- hydroxylated monoclinic HfO2(-111), with 2.3 terminal OH and 2.3 bridging OH per nm², F atom (bonded to Xe, and to Hf of the surface) of intact adsorbed XeF2, coverage 0.76 per nm²: r2SCAN ΔSCF on r2SCAN+rVV10 geometries (remark: not checked against measurements; at best metastable, as a reacted form is lower) F 1s initial-state shift vs. Xe-bound F in XeF2(g) 0.93 eV
- Mo2C [Pbcn], H trapped at a vacancy of C, H next to 6 Mo, including the vacancy's formation, H taken from H2 gas, removed C referred to the pure element: RPBE on rescaled r2SCAN geometries (remark: not checked against measurements) solution energy E_sol excluding zero-point energy 0.68 eV, E_sol incl. r2SCAN ZPE 0.71 eV